DFT results

1. monoclinic Al3As2P (space group Cm), neutral native P interstitial, 36-atom cell, from the pure elements: PBE defect formation energy 2.99 eV
2. monoclinic MoW6 (space group C2/m), neutral W vacancy defect (next to 1 Mo and 7 W), 28-atom cell, W-rich: PET-MAD-S 1.6 (machine-learned potential) defect formation energy 3.25 eV
3. triclinic As7Ga5In2 (space group P1), neutral As on the Ga site (site 3 of 5), 28-atom cell, from the pure elements: r2SCAN (remark: doubtful: it includes the strain energy of another functional's geometry) defect formation energy 2.05 eV
4. trigonal AlInN2 (space group P3m1), neutral Al vacancy defect, 36-atom cell, from the pure elements: PBEsol defect formation energy 8.73 eV
5. TiAl4 (space group Immm), neutral Al-on-Ti antisite, 35-atom cell, Al-rich: PBE defect formation energy -0.22 eV
6. WMoN2 (space group P3m1), neutral N vacancy (next to 1 Mo and 3 W), 36-atom cell, from the pure elements: MACE-MPA-0 (machine-learned potential) defect formation energy 1.83 eV
7. monoclinic N8NbTi7 (space group C2/m), neutral N vacancy defect (site 4 of 4), 32-atom cell, from the pure elements: PBEsol defect formation energy 2.39 eV
8. TaWS2Se2 (space group P-6m2), neutral Li interstitial, 24-atom cell, from the pure elements: vdW-DF-C09 (remark: doubtful: it includes the strain energy of another functional's geometry) defect formation energy -1.61 eV
9. Ge3Si3N8 (space group Pm), neutral Ge vacancy (site 2 of 3), 28-atom cell, from the pure elements: rVV10 (remark: doubtful: it includes the strain energy of another functional's geometry) defect formation energy 7.85 eV
10. orthorhombic BiIS (space group Pnma), neutral S vacancy defect, 24-atom cell, from the pure elements: PBE defect formation energy 1.27 eV
11. InN (space group F-43m), neutral N vacancy, 32-atom cell, In-rich: r2SCAN (remark: doubtful: it includes the strain energy of another functional's geometry) defect formation energy 1.52 eV
12. A15 SnZr3 (space group Pm-3n), neutral Zr on the Sn site, 32-atom cell, Zr-rich: r2SCAN+rVV10 (remark: doubtful: it includes the strain energy of another functional's geometry) defect formation energy -0.15 eV